Relaxed structures from a DFT study of the reaction Si-O-H* + Sn(NMe2)4 → Si-O-Sn(NMe2)3* + HNMe2 (next cycle's ligand exchange; following O-H* + SiCl4 → O-SiCl3* + HCl and then O-SiCl3* + H2O → O-SiCl2(OH)* + HCl and then O-SiCl2(OH)* + H2O → O-SiCl(OH)2* + HCl and then O-SiCl(OH)2* + H2O → O-Si(OH)3* + HCl; the grafted Si is bonded to one O of the surface) on α-cristobalite SiO2(101) with 4.9 single silanols per nm²

They can include metastable forms, forms that only their symmetry keeps from distorting, and reference structures, such as a clean host or a free molecule. Many lattices were held, and may come from another functional. Learned potentials proposed many of the starting structures, and made any amorphous part.

A slab (18 H, 67 O and 33 Si atoms), relaxed in r2SCAN+rVV10 with the first 40 atoms held:
118
Lattice="12.8567 0 0 -2.0524 12.6918 0 0 0 27.5" pbc="T T F"
H 7.08 2.814 6
H 3.353 5.987 6
H -0.375 9.16 6
H 8.755 12.333 6
H 1.73 0.184 6.474
H 10.859 3.357 6.474
H 7.132 6.53 6.474
H 3.405 9.703 6.474
O 5.86 1.102 7.332
O 2.133 4.275 7.332
O 11.262 7.448 7.332
O 7.535 10.621 7.332
Si 6.589 2.542 7.355
Si 2.862 5.715 7.355
Si -0.866 8.888 7.355
Si 8.264 12.061 7.355
Si 2.254 0.294 7.843
O 9.266 0.518 7.774
Si 11.383 3.467 7.843
O 5.539 3.691 7.774
Si 7.656 6.64 7.843
O 1.812 6.864 7.774
Si 3.929 9.813 7.843
O 10.942 10.037 7.774
O 0 2.816 7.898
O 9.129 5.989 7.898
O 5.402 9.162 7.898
O 1.675 12.335 7.898
Si 5.232 0.017 8.345
O 2.383 1.84 8.29
Si 1.505 3.19 8.345
O 11.512 5.013 8.29
Si 10.634 6.363 8.345
O 7.785 8.186 8.29
Si 6.907 9.536 8.345
O 4.058 11.358 8.29
O 7.806 2.577 8.414
O 4.078 5.75 8.414
O 0.351 8.923 8.414
O 9.48 12.096 8.414
Si 5.383 4.897 8.846
Si 10.773 11.236 8.847
Si 9.105 1.719 8.852
O 10.411 2.671 8.867
O 6.682 5.853 8.864
Si 1.651 8.065 8.853
O 2.952 9.024 8.866
O -0.774 12.186 8.871
O 5.215 0.619 9.848
O 1.535 3.789 9.847
O 10.693 7.02 9.815
O 6.941 10.203 9.814
O 8.896 1.148 10.349
O 5.223 4.325 10.346
O 1.483 7.466 10.345
O 10.508 10.636 10.321
O 9.339 5.274 11.203
O 5.5 8.529 11.199
Si 4.637 0.437 11.344
Si 0.932 3.558 11.325
Si 10.056 6.724 11.26
Si 6.304 9.931 11.265
O 0.176 2.131 11.375
O 1.773 11.734 11.45
O 8.984 7.877 11.613
O 3.664 1.67 11.719
O -0.1 4.759 11.655
O 5.289 11.122 11.66
Si 5.776 4.574 11.848
Si 11.08 10.773 11.825
Si 9.469 1.317 11.856
Si 1.996 7.676 11.869
O -0.304 10.117 11.88
O 10.934 0.662 11.974
O 7.237 3.927 12.063
O 3.474 7.064 12.09
O 5.909 6.142 12.206
O 2.106 9.245 12.235
O 9.606 2.873 12.271
Si 8.787 4.261 12.346
Si 5.012 7.479 12.338
O -1.615 12.321 12.253
O 5.868 0.482 12.394
Si 12.458 1.008 12.395
O 2.113 3.642 12.431
O 11.219 6.774 12.384
O 7.483 9.913 12.372
Si 1.171 10.553 12.379
Si 8.777 9.018 12.745
Si 3.47 2.853 12.815
O 4.736 3.849 12.839
Si -0.321 5.915 12.769
O 0.962 6.897 12.842
O 10.078 9.98 12.824
Si 5.105 12.279 12.775
O 8.456 0.542 12.852
O 8.983 4.97 13.802
O 5.211 8.168 13.803
O 12.586 1.569 13.91
O 1.123 10.985 13.919
H 9.867 4.894 14.187
O -0.686 5.259 14.214
H 6.111 8.13 14.16
O 8.413 8.315 14.169
O 4.79 11.622 14.238
O 3.273 2.285 14.322
H 8.739 7.417 14.304
H 4.939 10.673 14.337
H 0.162 0.969 14.539
H -0.164 4.507 14.512
H 3.992 1.741 14.705
H 2.152 1.085 14.939
H 3.267 12.367 15.119
O 1.872 0.208 15.274
Si 1.076 11.863 15.282
O 4.477 0.09 15.38
H 0.476 10.052 16.46
O 0.997 10.853 16.543

A slab (6 C, 35 H, 3 N, 67 O, 33 Si and 1 Sn atoms), relaxed in r2SCAN+rVV10 with the first 40 atoms held:
145
Lattice="12.8567 0 0 -2.0524 12.6918 0 0 0 27.5" pbc="T T F"
H 7.08 2.814 6
H 3.353 5.987 6
H -0.375 9.16 6
H 8.755 12.333 6
H 1.73 0.184 6.474
H 10.859 3.357 6.474
H 7.132 6.53 6.474
H 3.405 9.703 6.474
O 5.86 1.102 7.332
O 2.133 4.275 7.332
O 11.262 7.448 7.332
O 7.535 10.621 7.332
Si 6.589 2.542 7.355
Si 2.862 5.715 7.355
Si -0.866 8.888 7.355
Si 8.264 12.061 7.355
Si 2.254 0.294 7.843
O 9.266 0.518 7.774
Si 11.383 3.467 7.843
O 5.539 3.691 7.774
Si 7.656 6.64 7.843
O 1.812 6.864 7.774
Si 3.929 9.813 7.843
O 10.942 10.037 7.774
O 0 2.816 7.898
O 9.129 5.989 7.898
O 5.402 9.162 7.898
O 1.675 12.335 7.898
Si 5.232 0.017 8.345
O 2.383 1.84 8.29
Si 1.505 3.19 8.345
O 11.512 5.013 8.29
Si 10.634 6.363 8.345
O 7.785 8.186 8.29
Si 6.907 9.536 8.345
O 4.058 11.358 8.29
O 7.806 2.577 8.414
O 4.078 5.75 8.414
O 0.351 8.923 8.414
O 9.48 12.096 8.414
Si 5.383 4.897 8.845
Si 10.774 11.236 8.849
Si 9.106 1.719 8.852
O 10.411 2.672 8.867
O 6.681 5.855 8.862
Si 1.651 8.065 8.856
O 2.951 9.025 8.865
O -0.773 12.188 8.871
O 1.552 3.8 9.837
O 10.69 7.021 9.815
O 6.938 10.212 9.808
O 5.181 0.595 9.859
O 5.232 4.32 10.342
O 10.526 10.642 10.329
O 8.898 1.154 10.351
O 1.483 7.483 10.355
O 9.308 5.292 11.198
O 5.457 8.565 11.188
O 0.186 2.131 11.345
Si 0.929 3.566 11.303
Si 10.042 6.733 11.256
Si 6.279 9.956 11.251
Si 4.628 0.457 11.373
O -0.125 4.757 11.599
O 8.981 7.899 11.601
O 5.279 11.161 11.635
O 1.769 11.759 11.57
O 3.667 1.706 11.73
Si 5.768 4.598 11.846
Si 11.073 10.786 11.843
Si 9.471 1.336 11.857
Si 1.978 7.681 11.887
O -0.314 10.134 11.943
O 10.939 0.69 11.979
O 7.221 3.946 12.095
O 3.46 7.077 12.116
O 5.908 6.175 12.163
O 9.598 2.894 12.266
Si 5 7.501 12.328
O 2.079 9.242 12.285
O -1.625 12.335 12.27
O 5.892 0.537 12.382
Si 12.465 1.031 12.388
O 2.09 3.671 12.424
Si 8.775 4.279 12.353
O 11.203 6.763 12.383
O 7.455 9.931 12.36
Si 1.157 10.558 12.472
Si -0.34 5.886 12.74
Si 8.748 9.036 12.73
Si 3.454 2.895 12.82
O 4.708 3.908 12.836
O 0.94 6.871 12.834
O 10.046 9.999 12.825
Si 5.108 12.309 12.762
O 8.47 0.554 12.858
O 8.994 4.991 13.806
O 5.232 8.182 13.792
O -0.249 1.626 13.891
O 1.102 10.926 14.031
H 6.144 8.157 14.12
O 8.346 8.321 14.14
H 9.893 4.934 14.164
O -0.692 5.163 14.16
O 4.784 11.639 14.217
O 3.262 2.348 14.33
H 8.695 7.433 14.291
H 4.933 10.691 14.319
H -0.252 4.328 14.356
H 0.199 1.038 14.523
H -1.142 8.416 14.573
H 3.972 1.758 14.677
H 2.171 1.132 14.936
H 3.285 12.462 15.015
O 4.487 0.201 15.216
H 2.139 7.234 15.236
O 1.885 0.251 15.259
Si 1.111 11.923 15.329
H 2.61 8.942 15.379
H 10.881 10.616 15.438
H 10.564 7.451 15.523
C 11.531 7.974 15.568
H -0.562 7.214 15.751
C 2.617 7.977 15.896
H 3.666 7.677 16.02
H 9.597 9.713 16.26
C 10.628 10.075 16.365
N -1.34 8.955 16.637
O 1.137 11.066 16.665
N 1.976 8.084 17.193
H 10.651 10.794 17.19
H 1.425 6.021 17.355
Sn 0.459 9.374 17.464
C 1.942 6.822 17.911
H 2.968 6.476 18.101
H 1.447 6.946 18.878
H 10.998 9.415 19.367
N 0.23 9.589 19.445
H 2.277 9.932 19.766
C -1.084 9.877 19.985
H -1.294 10.958 20.056
C 1.31 10.195 20.202
H 1.242 11.294 20.248
H -1.171 9.46 20.998
H 1.295 9.82 21.235

A slab (6 C, 35 H, 3 N, 67 O, 33 Si and 1 Sn atoms), relaxed in r2SCAN+rVV10 with the first 40 atoms held:
145
Lattice="12.8567 0 0 -2.0524 12.6918 0 0 0 27.5" pbc="T T F"
H 7.08 2.814 6
H 3.353 5.987 6
H -0.375 9.16 6
H 8.755 12.333 6
H 1.73 0.184 6.474
H 10.859 3.357 6.474
H 7.132 6.53 6.474
H 3.405 9.703 6.474
O 5.86 1.102 7.332
O 2.133 4.275 7.332
O 11.262 7.448 7.332
O 7.535 10.621 7.332
Si 6.589 2.542 7.355
Si 2.862 5.715 7.355
Si -0.866 8.888 7.355
Si 8.264 12.061 7.355
Si 2.254 0.294 7.843
O 9.266 0.518 7.774
Si 11.383 3.467 7.843
O 5.539 3.691 7.774
Si 7.656 6.64 7.843
O 1.812 6.864 7.774
Si 3.929 9.813 7.843
O 10.942 10.037 7.774
O 0 2.816 7.898
O 9.129 5.989 7.898
O 5.402 9.162 7.898
O 1.675 12.335 7.898
Si 5.232 0.017 8.345
O 2.383 1.84 8.29
Si 1.505 3.19 8.345
O 11.512 5.013 8.29
Si 10.634 6.363 8.345
O 7.785 8.186 8.29
Si 6.907 9.536 8.345
O 4.058 11.358 8.29
O 7.806 2.577 8.414
O 4.078 5.75 8.414
O 0.351 8.923 8.414
O 9.48 12.096 8.414
Si 5.383 4.896 8.846
Si 10.774 11.236 8.848
Si 9.105 1.719 8.852
O 10.41 2.672 8.867
O 6.681 5.855 8.863
Si 1.652 8.066 8.854
O 2.951 9.025 8.865
O -0.774 12.187 8.87
O 1.548 3.797 9.84
O 10.685 7.022 9.815
O 6.939 10.21 9.809
O 5.187 0.599 9.857
O 8.898 1.149 10.349
O 5.234 4.321 10.344
O 10.52 10.639 10.325
O 1.487 7.479 10.352
O 9.308 5.291 11.203
O 5.465 8.56 11.193
Si 0.928 3.565 11.308
Si 10.039 6.733 11.258
Si 6.283 9.953 11.254
Si 4.631 0.455 11.368
O 0.184 2.132 11.354
O -0.123 4.758 11.607
O 8.978 7.898 11.609
O 5.28 11.156 11.636
O 1.774 11.754 11.553
O 3.667 1.701 11.727
Si 5.769 4.593 11.85
Si 11.077 10.783 11.835
Si 9.472 1.33 11.855
Si 1.981 7.681 11.883
O -0.309 10.13 11.92
O 10.939 0.681 11.976
O 7.224 3.942 12.099
O 3.462 7.077 12.119
O 5.907 6.169 12.172
O 9.602 2.889 12.259
Si 5.004 7.498 12.334
O 2.083 9.242 12.28
O -1.619 12.332 12.262
O 5.891 0.532 12.384
Si 12.464 1.024 12.39
O 2.093 3.667 12.427
Si 8.778 4.274 12.356
O 11.204 6.767 12.381
O 7.46 9.934 12.362
Si 1.158 10.558 12.457
Si -0.34 5.892 12.742
Si 8.754 9.04 12.735
Si 3.455 2.886 12.821
O 4.71 3.899 12.838
O 0.941 6.875 12.829
O 10.057 9.998 12.823
Si 5.109 12.305 12.762
O 8.47 0.551 12.857
O 9.003 4.976 13.811
O 5.235 8.179 13.798
O -0.253 1.604 13.899
O 1.09 10.935 14.012
H 6.148 8.154 14.125
H 9.906 4.924 14.161
O -0.7 5.184 14.166
O 8.356 8.342 14.154
O 4.789 11.631 14.217
O 3.261 2.332 14.328
H 8.747 7.479 14.341
H 4.914 10.677 14.302
H -0.225 4.379 14.402
H 0.194 1.012 14.527
H 3.967 1.736 14.675
H 11.504 8.166 14.739
H 2.159 1.116 14.951
H 1.588 8.216 15.014
H 3.273 12.443 15.021
O 4.478 0.18 15.236
O 1.876 0.238 15.281
Si 1.098 11.903 15.33
H 2.64 6.864 15.449
H 10.844 10.488 15.421
C 2.328 7.876 15.744
H 3.212 8.529 15.659
C 11.39 7.835 15.786
H 10.404 7.351 15.878
H -0.712 7.073 15.989
H 9.583 9.726 16.404
C 10.631 10.052 16.411
N -1.363 8.927 16.736
O 1.111 11.024 16.651
N 1.755 7.854 17.08
H 10.734 10.846 17.156
Sn 0.456 9.333 17.495
H 3.009 6.39 17.899
C 2.706 7.429 18.092
H 3.625 8.039 18.105
H 2.251 7.466 19.085
H 11.123 9.623 19.537
N 0.366 9.686 19.478
H 2.439 10.02 19.636
H -1.059 11.239 19.866
H 1.465 11.485 19.87
C -0.904 10.156 20.009
C 1.498 10.398 20.048
H -0.948 9.959 21.089
H 1.524 10.238 21.135

A slab (6 C, 35 H, 3 N, 67 O, 33 Si and 1 Sn atoms), relaxed in r2SCAN+rVV10 with the first 40 atoms held:
145
Lattice="12.8567 0 0 -2.0524 12.6918 0 0 0 27.5" pbc="T T F"
H 7.08 2.814 6
H 3.353 5.987 6
H -0.375 9.16 6
H 8.755 12.333 6
H 1.73 0.184 6.474
H 10.859 3.357 6.474
H 7.132 6.53 6.474
H 3.405 9.703 6.474
O 5.86 1.102 7.332
O 2.133 4.275 7.332
O 11.262 7.448 7.332
O 7.535 10.621 7.332
Si 6.589 2.542 7.355
Si 2.862 5.715 7.355
Si -0.866 8.888 7.355
Si 8.264 12.061 7.355
Si 2.254 0.294 7.843
O 9.266 0.518 7.774
Si 11.383 3.467 7.843
O 5.539 3.691 7.774
Si 7.656 6.64 7.843
O 1.812 6.864 7.774
Si 3.929 9.813 7.843
O 10.942 10.037 7.774
O 0 2.816 7.898
O 9.129 5.989 7.898
O 5.402 9.162 7.898
O 1.675 12.335 7.898
Si 5.232 0.017 8.345
O 2.383 1.84 8.29
Si 1.505 3.19 8.345
O 11.512 5.013 8.29
Si 10.634 6.363 8.345
O 7.785 8.186 8.29
Si 6.907 9.536 8.345
O 4.058 11.358 8.29
O 7.806 2.577 8.414
O 4.078 5.75 8.414
O 0.351 8.923 8.414
O 9.48 12.096 8.414
Si 5.383 4.896 8.846
Si 10.775 11.237 8.846
Si 9.105 1.718 8.85
O 10.409 2.672 8.866
O 6.681 5.855 8.862
Si 1.652 8.065 8.856
O 2.951 9.025 8.865
O -0.773 12.188 8.87
O 1.562 3.806 9.833
O 10.671 7.016 9.822
O 6.936 10.213 9.807
O 5.186 0.602 9.856
O 8.898 1.133 10.341
O 5.236 4.316 10.342
O 10.529 10.644 10.326
O 1.486 7.478 10.354
O 9.297 5.317 11.246
O 5.469 8.564 11.197
O 0.171 2.155 11.332
Si 0.931 3.579 11.297
Si 10.043 6.751 11.281
Si 6.28 9.961 11.251
Si 4.636 0.464 11.37
O -0.111 4.781 11.584
O 9.006 7.933 11.648
O 5.274 11.163 11.632
O 1.784 11.763 11.564
O 3.668 1.707 11.728
Si 9.48 1.324 11.841
Si 5.777 4.591 11.846
Si 11.093 10.812 11.83
Si 1.991 7.681 11.882
O -0.3 10.143 11.927
O 10.949 0.674 11.962
O 7.226 3.929 12.096
O 3.471 7.074 12.108
O 9.613 2.886 12.222
O 5.919 6.168 12.159
O -1.589 12.365 12.235
Si 5.013 7.494 12.331
O 2.095 9.245 12.267
O 5.899 0.548 12.381
Si 12.47 1.041 12.369
O 2.09 3.671 12.422
Si 8.779 4.262 12.369
O 11.221 6.777 12.393
O 7.456 9.953 12.358
Si 1.172 10.558 12.458
Si -0.324 5.895 12.738
Si 3.455 2.897 12.817
O 4.71 3.908 12.836
O 0.955 6.882 12.841
Si 8.765 9.094 12.752
O 10.063 10.06 12.832
Si 5.113 12.314 12.757
O 8.481 0.55 12.852
O 5.238 8.165 13.801
O -0.252 1.63 13.876
O 8.995 4.894 13.851
O 1.113 10.92 14.019
H 6.146 8.126 14.14
H 9.903 4.874 14.186
O -0.663 5.157 14.154
O 8.357 8.46 14.195
O 4.781 11.647 14.213
O 3.258 2.348 14.327
H -0.224 4.317 14.335
H 4.965 10.707 14.327
H 0.188 1.039 14.509
H 8.95 7.815 14.595
H 11.275 8.598 14.588
H 3.97 1.767 14.681
H 2.163 1.128 14.907
H 3.277 12.454 15.012
H 2.294 7.598 15.087
O 1.876 0.247 15.229
O 4.482 0.191 15.228
Si 1.099 11.92 15.31
H -0.446 7.486 15.377
C 11.455 8.003 15.498
H 10.686 7.209 15.552
H 2.86 9.169 15.693
C 2.691 8.125 15.971
H 10.038 10.252 16.052
H 3.667 7.679 16.205
O 1.098 11.06 16.649
H 1.052 6.084 16.689
N -1.404 8.796 16.704
C 10.246 9.576 16.897
H 9.376 8.911 17.005
N 1.816 8.037 17.126
Sn 0.367 9.406 17.444
C 1.519 6.666 17.502
H 2.445 6.146 17.786
H 10.323 10.176 17.807
H 0.846 6.635 18.365
N -0.026 9.984 19.332
H 1.44 11.487 19.319
H 11.447 8.435 19.658
C 0.966 10.793 20.017
C -0.682 9.034 20.213
H 1.755 10.193 20.501
H 0.022 8.348 20.715
H 0.478 11.389 20.801
H -1.226 9.574 21.001

A slab (6 C, 35 H, 3 N, 67 O, 33 Si and 1 Sn atoms), relaxed in r2SCAN+rVV10 with the first 40 atoms held:
145
Lattice="12.8567 0 0 -2.0524 12.6918 0 0 0 27.5" pbc="T T F"
H 7.08 2.814 6
H 3.353 5.987 6
H -0.375 9.16 6
H 8.755 12.333 6
H 1.73 0.184 6.474
H 10.859 3.357 6.474
H 7.132 6.53 6.474
H 3.405 9.703 6.474
O 5.86 1.102 7.332
O 2.133 4.275 7.332
O 11.262 7.448 7.332
O 7.535 10.621 7.332
Si 6.589 2.542 7.355
Si 2.862 5.715 7.355
Si -0.866 8.888 7.355
Si 8.264 12.061 7.355
Si 2.254 0.294 7.843
O 9.266 0.518 7.774
Si 11.383 3.467 7.843
O 5.539 3.691 7.774
Si 7.656 6.64 7.843
O 1.812 6.864 7.774
Si 3.929 9.813 7.843
O 10.942 10.037 7.774
O 0 2.816 7.898
O 9.129 5.989 7.898
O 5.402 9.162 7.898
O 1.675 12.335 7.898
Si 5.232 0.017 8.345
O 2.383 1.84 8.29
Si 1.505 3.19 8.345
O 11.512 5.013 8.29
Si 10.634 6.363 8.345
O 7.785 8.186 8.29
Si 6.907 9.536 8.345
O 4.058 11.358 8.29
O 7.806 2.577 8.414
O 4.078 5.75 8.414
O 0.351 8.923 8.414
O 9.48 12.096 8.414
Si 9.104 1.718 8.847
Si 10.777 11.24 8.848
O 10.409 2.671 8.868
Si 5.38 4.894 8.851
O 6.681 5.851 8.865
Si 1.649 8.063 8.853
O 2.952 9.02 8.868
O -0.771 12.19 8.869
O 5.242 0.635 9.84
O 1.564 3.818 9.829
O 10.662 7.001 9.829
O 6.933 10.18 9.823
O 8.886 1.124 10.332
O 1.444 7.473 10.343
O 10.552 10.676 10.345
O 5.207 4.323 10.351
O 0.176 2.105 11.243
Si 4.653 0.396 11.322
Si 0.929 3.536 11.28
O 9.293 5.298 11.27
Si 10.045 6.73 11.293
O 5.508 8.515 11.262
Si 6.311 9.921 11.284
O 1.843 11.657 11.353
O -0.118 4.719 11.616
O 3.622 1.585 11.696
O 9.01 7.912 11.664
O 5.303 11.118 11.67
Si 9.455 1.307 11.834
Si 5.739 4.524 11.869
Si 1.976 7.634 11.865
Si -1.747 10.837 11.853
O 10.924 0.65 11.962
O 3.457 7.014 12.023
O -0.277 10.183 11.965
O 7.203 3.878 12.068
O 9.597 2.865 12.226
Si 12.441 1.075 12.346
O 5.86 6.086 12.267
O 2.096 9.192 12.281
O -1.624 12.38 12.32
O 5.854 0.449 12.405
O 2.085 3.568 12.411
Si 8.747 4.234 12.37
O 11.233 6.747 12.392
Si 4.982 7.437 12.357
O 7.502 9.924 12.376
Si 1.24 10.557 12.375
O 8.455 0.541 12.847
Si 3.435 2.763 12.799
O 4.702 3.756 12.837
Si -0.326 5.852 12.756
O 0.959 6.833 12.839
Si 8.812 9.068 12.782
O 10.109 10.037 12.845
Si 5.105 12.26 12.803
O -0.289 1.819 13.779
O 8.892 4.839 13.868
O 5.214 8.03 13.855
O 1.318 11.115 13.873
H 4.91 8.924 14.055
H -0.388 4.195 14.236
O -0.656 5.123 14.177
H 9.786 5.053 14.166
O 4.88 11.543 14.235
O 3.331 2.158 14.305
O 8.628 8.466 14.276
H 7.797 8.003 14.436
H 12.333 1.267 14.595
H 2.549 1.637 14.557
H 8.098 12.588 14.703
H 9.363 11.356 14.807
H 4.176 11.937 14.791
H 4.589 0.899 15.063
H -1.367 9.832 15.118
Si 1.344 11.77 15.349
C 8.809 12.103 15.381
O 4.728 0.026 15.474
O -0.013 12.671 15.505
N 11.78 0.422 15.929
H 10.427 2.021 15.908
H 10.1 9.298 16.079
C 11.185 9.452 16.098
H -1.194 8.473 16.233
H 8.227 11.589 16.158
O 1.462 10.648 16.503
C 11.052 1.483 16.632
Sn -1.441 12.382 16.845
H 0.582 10.366 16.86
H 11.753 2.194 17.076
N -1.225 10.354 17.165
H 10.39 1.096 17.419
H 3.122 1.046 17.777
N 1.109 0.891 18.382
C 11.226 9.876 18.484
H 10.138 9.752 18.588
C 2.521 1.069 18.689
H -1.17 8.898 18.67
H 2.667 2.051 19.158
H 12.073 0.76 19.303
H -1.28 10.562 19.261
H 2.912 0.305 19.379
C 0.266 0.926 19.564
H 0.335 1.914 20.04
H 0.55 0.177 20.322

A slab (6 C, 35 H, 3 N, 67 O, 33 Si and 1 Sn atoms), relaxed in r2SCAN+rVV10 with the first 40 atoms held:
145
Lattice="12.8567 0 0 -2.0524 12.6918 0 0 0 27.5" pbc="T T F"
H 7.08 2.814 6
H 3.353 5.987 6
H -0.375 9.16 6
H 8.755 12.333 6
H 1.73 0.184 6.474
H 10.859 3.357 6.474
H 7.132 6.53 6.474
H 3.405 9.703 6.474
O 5.86 1.102 7.332
O 2.133 4.275 7.332
O 11.262 7.448 7.332
O 7.535 10.621 7.332
Si 6.589 2.542 7.355
Si 2.862 5.715 7.355
Si -0.866 8.888 7.355
Si 8.264 12.061 7.355
Si 2.254 0.294 7.843
O 9.266 0.518 7.774
Si 11.383 3.467 7.843
O 5.539 3.691 7.774
Si 7.656 6.64 7.843
O 1.812 6.864 7.774
Si 3.929 9.813 7.843
O 10.942 10.037 7.774
O 0 2.816 7.898
O 9.129 5.989 7.898
O 5.402 9.162 7.898
O 1.675 12.335 7.898
Si 5.232 0.017 8.345
O 2.383 1.84 8.29
Si 1.505 3.19 8.345
O 11.512 5.013 8.29
Si 10.634 6.363 8.345
O 7.785 8.186 8.29
Si 6.907 9.536 8.345
O 4.058 11.358 8.29
O 7.806 2.577 8.414
O 4.078 5.75 8.414
O 0.351 8.923 8.414
O 9.48 12.096 8.414
Si 9.102 1.72 8.846
Si 5.382 4.896 8.85
O 10.41 2.669 8.87
O 6.682 5.853 8.864
Si 1.649 8.061 8.852
O 2.951 9.021 8.868
Si 10.777 11.24 8.854
O -0.771 12.188 8.869
O 5.211 0.621 9.848
O 1.555 3.805 9.834
O 10.696 7.015 9.817
O 6.94 10.189 9.823
O 8.855 1.15 10.337
O 1.456 7.439 10.331
O 5.227 4.328 10.352
O 10.545 10.684 10.354
O 9.319 5.263 11.188
O 5.482 8.507 11.195
Si 4.631 0.429 11.346
O 0.219 2.094 11.31
Si 0.948 3.539 11.303
Si 10.052 6.704 11.255
Si 6.29 9.906 11.266
O 1.788 11.71 11.432
O -0.124 4.715 11.615
O 8.981 7.863 11.604
O 3.655 1.646 11.742
O 5.28 11.099 11.665
Si 9.451 1.316 11.83
O 10.917 0.66 11.902
Si 5.748 4.559 11.869
Si 1.962 7.636 11.858
Si 11.068 10.825 11.879
O -0.315 10.186 12.005
O 7.218 3.93 12.098
O 3.445 7.032 12.071
O 5.881 6.131 12.235
O 2.075 9.205 12.204
O 9.585 2.866 12.266
Si 8.772 4.258 12.343
Si 4.974 7.462 12.332
O 5.87 0.463 12.392
Si 12.415 1.074 12.384
O 2.111 3.641 12.415
O 11.206 6.735 12.388
O 7.462 9.878 12.385
Si 1.208 10.551 12.403
O -1.689 12.355 12.386
Si -0.339 5.85 12.748
Si 8.77 8.995 12.737
O 8.461 0.53 12.846
O 4.713 3.824 12.847
O 0.933 6.848 12.832
O 10.053 9.979 12.83
Si 5.108 12.266 12.77
Si 3.44 2.82 12.856
O 12.423 1.819 13.814
O 9.01 4.972 13.796
O 5.141 8.177 13.792
O 1.335 10.97 13.938
H 9.93 4.953 14.106
O -0.697 5.126 14.167
H 8.692 7.343 14.234
H 6.033 8.142 14.165
O 8.448 8.276 14.168
O 3.195 2.282 14.342
H -0.366 4.221 14.269
H 4.799 10.655 14.295
O 4.85 11.62 14.251
H 12.226 1.254 14.627
H 3.777 1.604 14.733
H 8.023 12.487 14.688
H 9.339 11.307 14.768
H 3.317 12.493 15.113
H -1.328 9.776 15.19
O 4.506 0.114 15.438
Si 1.242 11.705 15.377
C 8.747 12.01 15.359
O -0.16 12.497 15.482
N 11.67 0.343 15.949
H 10.243 1.876 15.984
H 10.063 9.231 16.031
C 11.144 9.393 16.14
H 8.178 11.447 16.113
H -1.241 8.417 16.316
O 1.411 10.629 16.581
C 10.897 1.344 16.687
Sn -1.537 12.323 16.858
H 0.557 10.327 16.96
H 11.568 2.069 17.153
N -1.369 10.299 17.24
H 10.257 0.901 17.464
H 2.918 1.267 17.601
N 0.988 0.892 18.353
H 9.857 9.708 18.507
C 10.952 9.827 18.512
C 2.386 1.242 18.555
H 11.385 8.846 18.749
H 2.446 2.248 18.993
H 2.912 0.549 19.229
H -1.632 10.514 19.318
H 12.039 0.583 19.394
C 0.222 0.867 19.585
H 0.211 1.868 20.038
H 0.63 0.172 20.338
